Calculated properties

crystal; system; method; remark; result
a-Si3N4 with 4.3 NH2/nm² and 4.3 NH/nm²; "reaction [C5H9O2]* + HfCl4 → Cl* + [C5H9O2]HfCl3 at a full inhibitor layer of pivalic acid (bound by tBuCOOH + NH2* → C5H9O2* + NH3; 3.4 per nm²), less one molecule per cell,, surface cell area 1.16 nm²"; r²SCAN+rVV10; "an unconfirmed saddle; one patch of a glass that a learned potential made; the slab has a lower form"; "Bader charge of the reacting Si atom at the transition state 3.01 e; Bader charge of the reacting O atom at the transition state -1.28 e; Bader charge of the reacting Hf atom at the transition state 2.54 e; Bader charge of the reacting Cl atom at the transition state -0.64 e"
hydroxylated α-cristobalite SiO2(101) with 4.9 single silanols per nm²; "etch step (*CH2)(*O)2SiF + HCl(g) → (*O)2SiClF + *CH3 (HCl breaking the Si-C back bond; CH2 in place of one of the site's O neighbours), 1.63 nm² supercell"; r²SCAN+rVV10; -; "Bader charge of the reacting Si atom at the transition state 3.27 e; Bader charge of the reacting C atom at the transition state -1.23 e; Bader charge of the reacting Cl atom at the transition state -0.70 e; Bader charge of the reacting H atom at the transition state 0.18 e"
TiC (100), bare; reaction SiMe3(NMe2) → SiMe3* + NMe2* (SiMe3(NMe2) = (dimethylamino)trimethylsilane), surface cell area 1.21 nm²; r²SCAN+rVV10; -; "Bader charge of the reacting Si atom at the transition state 2.81 e; Bader charge of the reacting N atom at the transition state -1.35 e"
otherwise H-covered 4H-SiC(0001); reaction H(g) + CH3* → CH4(g) (abstraction by a radical) at a surface Si atom, a neighbouring Si bears H, 0.98 nm² cell; r²SCAN+rVV10; -; "Bader charge of the reacting Si atom at the transition state 2.48 e; Bader charge of the reacting C atom at the transition state -0.43 e; Bader charge of the reacting H atom at the transition state -0.06 e"